Compound, Symmetry, Functional, Fermi-level density of states g(EF) in the presence of SOC [per eV per atom]
trigonal Cs3Cd2PuCl9, P-3m1, r²SCAN+rVV10, 0.30